DFT results

Within a search for hops corrected in HSE06 (with a learned potential, which alone relaxed some or all structures), PrSm2TaO7 (#63) (ion: O, by: vacancy, directions: 1) (remark: here with no correction for the supercell's size) is found to have a migration barrier for O by vacancies along the easiest path, by HSE06 of 1.19 eV.
NaAcCrTcO6 (#8) (ion: O, by: vacancy, directions: 1) was studied in HSE06 (on a learned potential's structures, which DFT didn't relax again where its forces were small, with any size correction from that potential's own relaxations, and in HSE06's lattice) (remark: here with no correction for the supercell's size), where its migration barrier for O by vacancies along the easiest path, by HSE06 equals 1.19 eV.
KAcMnWO6 (Pc) (ion: O, by: vacancy, directions: 1) was studied in HSE06 (on a learned potential's structures, which DFT didn't relax again where its forces were small, with any size correction from that potential's own relaxations, and in HSE06's lattice) (remark: here with no correction for the supercell's size), where its migration barrier for O by vacancies along the easiest path, by HSE06 equals 1.18 eV.
Within a search for hops corrected in HSE06 (with a learned potential, which alone relaxed some or all structures), orthorhombic LaGaO3 (Pnma) (ion: O, by: vacancy, directions: 1) is found to have a migration barrier for O by vacancies along the easiest path, by HSE06 of 0.36 eV.
Li4ZnTeO6 (C2/m) (ion: O, by: vacancy, directions: 1) was studied in HSE06 (on a learned potential's structures, which DFT didn't relax again where its forces were small, with any size correction from that potential's own relaxations, and in HSE06's lattice) (remark: here with no correction for the supercell's size), where its migration barrier for O by vacancies along the easiest path, by HSE06 equals 2.52 eV.
La2HfO5 (Pnma) (ion: O, by: vacancy, directions: 1) was studied in HSE06 (on a learned potential's structures, which DFT didn't relax again where its forces were small, with any size correction from that potential's own relaxations, and in HSE06's lattice) (remark: here with no correction for the supercell's size), where its migration barrier for O by vacancies along the easiest path, by HSE06 equals 0.82 eV.
zirconium orthogermanate (ZrGeO4) (#88) (ion: O, by: vacancy, directions: 1) was studied in a search for hops corrected in HSE06 (with a learned potential, which alone relaxed some or all structures), where its migration barrier for O by vacancies along the easiest path, by HSE06 equals 1.35 eV.
MgZr2O5 (#63) (ion: O, by: vacancy, directions: 1) was studied in HSE06 (on a learned potential's structures, which DFT didn't relax again where its forces were small, with any size correction from that potential's own relaxations, and in HSE06's lattice) (remark: here with no correction for the supercell's size), where its migration barrier for O by vacancies along the easiest path, by HSE06 equals 0.54 eV.